Calculated properties

formula, symmetry, case, theory, result
TiGaSi, "Cmcm, No. 63", at 9 GPa, DFT (LDA), volume 14 Å³ per atom
RhPt3, "Pmmm, No. 47", -, r2SCAN+D3(BJ)-ATM, "density of states within about 0.2 eV of the Fermi level 1.770 states/eV per atom; mean Fermi velocity 3.294 10⁵ m/s; Drude plasma energy (mean over directions) 7.829 eV; resistivity times mean free path, ρλ (mean over directions) 3.631 10⁻¹⁶ Ω m²; energy relative to the Pm-3m structure 3.88 meV/atom"